Simulation summary

interstitial hydrogen near the interface between SiO2 and Si(110), bonded to 2 Si (charge +1) or 1 Si (charge -1), 1.5 Å into Si from interface 1
functional: HISS
remark: one site in one model; one charge is only metastable; the same calculation in HSE06 missed its lab check
+1/0 CTL with respect to the VBM of Si: 1.52 eV